{"formula": "low-density a-InGaZnO4 (ρ = 5.53 g/cm³)", "case": "In atom (bonded to 4 O; to 5 O without the defect; 2.06 Å from the defect) at an O vacancy (charge +2; the missing O was bonded to 1 In and 2 Ga; nearest metals In at 2.1 Å, Ga at 2.6 Å, Ga at 2.6 Å, In at 3.3 Å and Zn at 3.4 Å)", "xc": "HSE06 on r²SCAN geometries", "remark": "such values missed their lab check, which had only other elements; a learned potential made the glass; the sign means little, as η is near 1", "¹¹⁵In quadrupolar coupling constant C_Q [MHz]": -451}